First-principles data

ordered Hf0.25Ti0.75Si0.75Ge0.25 in Pm by GGA-PBEsol → volume per atom 15.4 A^3/atom
ordered Cd0.5Zn0.5S in P3m1, -3.6% strain applied along the [1-100] axis by PET-OMat-S (machine-learned potential) → volume per atom 22.8 A^3/atom